{"compound": "F_O defect in a-Ga-Zn-O (Ga/Zn = 1/2)", "system": "O site, d(O–Ga) = 1.86, 1.88 Å and d(O–Zn) = 1.96 Å in the pristine structure, EF = E_CBM, chemical potentials from ½F2 and ½O2", "method": "DFT-r2SCAN", "remark": "a learned potential made the glass; not checked against measurements; one site in one model", "defect formation energy, q = +1 [eV]": -0.45, "defect formation energy, q = -1 [eV]": 0.93}
{"compound": "AuAl2 intermetallic", "space_group": "Fm-3m, #225", "system": "P_i diffusion, P_Au at rest (Au ejected), p(PH3) = p(H2) = 1 bar, infinite dilution, compound formation suppressed", "method": "PBEsol + harmonic transition-state theory on rescaled r²SCAN geometries and vibrations", "remark": "not checked against measurements; the lowest interstitial has a host atom off its site, which may take a high barrier to reach; in the undisturbed crystal it would dissolve less, bind to vacancies more strongly and perhaps move faster; reaching this path from the most stable site may cost more", "log₁₀ of the permeability Φ (atoms m⁻¹ s⁻¹) at 100 °C": -9.6, "log₁₀ of the permeability Φ (atoms m⁻¹ s⁻¹) at 400 °C": 5.3, "log₁₀ of the permeability Φ (atoms m⁻¹ s⁻¹) at 800 °C": 12.3}
{"compound": "the gas-phase ligand exchange AlH(CH3)2 + TiCl4 → AlH(CH3)Cl + Ti(CH3)Cl3", "method": "ωB97X-D3(BJ)", "r_Al–Cl (new bond in product 1) [Å]": 2.10, "MBO(Al–Cl) for the new bond in the first product": 1.16, "Hirshfeld charge of Al in the first product [e]": 0.55, "distance between the newly bonded Ti and C atoms in the second product [Å]": 2.01, "MBO(Ti–C) for the new bond in the second product": 1.20, "Hirshfeld charge on Ti in the second product [e]": 0.45}
{"compound": "TaN (tantalum nitride)", "space_group": "P-6m2, #187", "system": "Cl_i diffusion, in its equilibrium configuration Cl kicks out a host N atom and occupies its site", "method": "RPBE on rescaled r²SCAN geometries", "remark": "not checked against measurements; the small cell strains the interstitial, raising its energy; the small cell strains the saddle, raising its energy; a lower path may have been missed; reaching this path from the most stable site may cost more", "classical energy barrier to three-dimensional migration (no ZPE) [eV]": 4.21, "activation energy for three-dimensional migration including r2SCAN zero-point energy [eV]": 4.19}
{"compound": "wurtzite ZnO with Cd on 8.33% of the cation sites", "system": "(0001) film at +1% biaxial strain, one quasi-random Zn44Cd4O48 cell", "method": "DFT-r2SCAN", "remark": "not checked against measurements", "static dielectric constant perpendicular to c at fixed strain": 9.30, "κ33 (static, fixed strain)": 10.24}
{"compound": "amorphous mixed oxide of indium, gallium and zinc in the atomic proportions 1:1:2", "system": "O atom (neighbours Zn at 1.87 Å (which has 4 O), Zn at 1.90 Å (4 O), In at 2.09 Å (5 O)), undefected host, quenched structure no. 8, broadening width 1 eV, energies corrected to reproduce the experimental peak in ZnO", "method": "r²SCAN with a full core hole", "remark": "not checked against measurements; a learned potential made the glass", "peak absorption cross section at the oxygen K edge (1st peak out of 5) [Mb]": 0.95, "O K-edge XANES peak height (absolute cross section, 2nd of 5 peaks) [Mb]": 0.84, "O K-edge NEXAFS cross section at the 3rd of 5 maxima [Mb]": 0.80, "absolute height of the 4th of 5 oxygen K-edge XAS peaks [Mb]": 0.42, "absolute height of the 5th of 5 oxygen K-edge XAS peaks [Mb]": 0.36}
{"compound": "fluorinated wurtzite ZnO(10-10) (F coverage 11.9 nm⁻²)", "system": "surface Zn atom (bonded to 2 O and F, and to 2 Cl of the adsorbate; 1.5 Å below the adsorbate-free surface's top heavy atom) beside reacted ZrCl4 (split into Cl3F2Zr (with F2 from the slab, on O and Zn) and Cl (on Zn)), adsorbate coverage of 0.75 per nm²", "method": "r²SCAN ΔSCF on r²SCAN+rVV10 geometries", "remark": "its lab check passed, but had no case like this; the surface is metastable, as it has a lower form; its calibration, in a metal, may not carry over; other products may be lower", "Zn 2p3/2 core-level binding energy (CLBE, from the surface's pre-adsorption vacuum level, aligned to one measured peak) [eV]": 1028.90}
{"compound": "ordered Ga0.75Al0.25P", "space_group": "P-43m, #215", "system": "interstitial N, ordered alloy", "method": "DFT-HSE06", "remark": "a lower state may be missing; this method missed its lab check on levels", "FWHM at 300 K of the luminescence from hole capture by a centre of charge -1 [eV]": 0.43}
{"compound": "rutile TiO2", "space_group": "P42/mnm", "system": "Al on Ti's site next to F on O's site, charge +1, spin 1/2, about C1 symmetry, nucleus: Al with 5 O at 1.85 to 1.94 Å and 1 F at 1.92 Å, part of the defect, 1.94 Å from the atom with the most spin", "method": "DD-PBE0 on HSE06 geometries", "remark": "the isotropic part lacks core polarization", "²⁷Al isotropic hyperfine coupling constant [MHz]": -18.9, "axial part b of the aluminum-27 hyperfine interaction (A∥ = A_iso + 2b) [MHz]": 1.04}
{"compound": "rhombohedral LaAlO3", "space_group": "R-3c, #167", "system": "Mg substitutional on Al complexed with interstitial H, charge -2, C1 symmetry, local vibrational mode: the 3rd highest of 3", "method": "DFT-r2SCAN", "remark": "may depend on the cell's size and k-points", "H→D isotope shift of the defect's harmonic vibrational frequency [cm-1]": -289.6, "H/D wavenumber ratio in the harmonic approximation on deuteration of the defect": 1.351}
{"compound": "initially bare W(110), after adsorbing 4.7 I per nm²", "system": "reaction I(g) → I(surface), 0.85 nm² cell", "method": "r²SCAN+rVV10", "remark": "this method missed its lab check", "mean reaction energy between zero coverage and this coverage [eV]": -3.76}
{"compound": "CH3C(CH2)NCH2* → CH3C(CH2)NCH* + H* on the Ni/Si-terminated NiSi(010) surface (lattice parameters b < a < c)", "method": "rev-vdW-DF2", "remark": "this method missed its lab check", "intrinsic activation energy of the surface step, from the adsorbed reactant [eV]": 1.48, "transition-state energy relative to the gas-phase reactant [eV]": -1.99}